* Mg7PdSc16O32 (P-43m): r²SCAN0 volume 11.9 Å³/atom
* Sc7SbS5 (1 3 0) (Cmcm): DFT-r2SCAN (remark: on (130), with the saddle 0.47 eV below the gas) barrier to splitting gaseous NH3 in r2SCAN 0.00 eV
* ordered Mg1.5Zn0.5Au3 (0 1 0) (P2_1/m): DFT-r2SCAN surface energy 0.90 J/m2
* TaO2 (P2_1/c): DFT-r2SCAN density 10.11 g/cm³, energy above competing phases 40 meV/atom, cohesive energy 7.40 eV/atom; vs experiment: TaO2 (phase not stated): density 10 g/cm³ (tetragonal)
* Ca2Pd2Al (C2/c): DFT-r2SCAN density 4.91 g/cm³, energy above competing phases -43 meV/atom, cohesive energy 3.98 eV/atom, states at Fermi level 0.29 per eV per atom
* SrAg5 (30-31) (P6/mmm): DFT-r2SCAN work function 3.50 eV
* BaSrLaBiO6 (P-1): DFT-r2SCAN electronic permittivity by r2SCAN 4.35
* Ba2MgCu2 (0001) (R-3m): DFT-r2SCAN work function 2.45 eV
* Li2Pd5Si (Pbam): DFT-r2SCAN volume 13.5 Å³/atom
* CaLaGa3O7 (Cmm2): r²SCAN, of the electrons alone, at long wavelengths birefringence 0.048, refractive index 1.859
* Mg2CdSe3 (Cc), H in an interstitial position (H_i): the study of a defect (r²SCAN+rVV10, against HSE06's band edges) defect's formation energy in mid-gap, under the growth that favours it 1.76 eV
* Ba5Y8Mn4O21 (I4/m), gap: HSE06, wavelength: 589, thickness: 500: r²SCAN+U calculated Kane energy of the transition across the least direct gap 0.00 eV
* La5RhSb2 (Pnma): r²SCAN+rVV10 (remark: the magnetic order is undecided) largest atomic moment 0.03 μB, magnetisation 0.01 T, size of the spin polarisation at Fermi level 1 %
* Ag2SnTe3 (0 2 1) (Cc): r²SCAN+rVV10 (remark: perhaps lowered by a distortion) surface energy 0.39 J/m2
* Zn2Ga (I4/mmm): r²SCAN+rVV10 density 7.07 g/cm³, energy above competing phases 60 meV/atom, cohesive energy 2.07 eV/atom, states at Fermi level 0.22 per eV per atom
* La2PdAl4Ge2 (I4/mmm): DFT-r2SCAN net magnetic moment 0.00 μB/atom